First-principles data

Crystal  Space group  Functional  K0 [GPa]
tetragonal K-Na compound K₂Na  P4₂/mnm, no. 136  r²SCAN  4
triclinic Y₂HgMn₄Te₄O₂₄  P-1, no. 2  r²SCAN+U  106
monoclinic lutetium oxide (Lu₈O₁₁)  Cc, no. 9  r²SCAN  147
trigonal Nb₄Mo₁₀P₇S₁₄  P321, no. 150  r²SCAN+rVV10  66
orthorhombic gallium oxide (GaO)  Pbca, no. 61  r²SCAN  83
Ni7PtSi8  P-1  r²SCAN  182
orthorhombic potassium magnesium telluride (K₂MgTe₂)  Ibam, no. 72  r²SCAN+rVV10  19
double perovskite Ba₂CoMoO₆  -  r²SCAN+U  140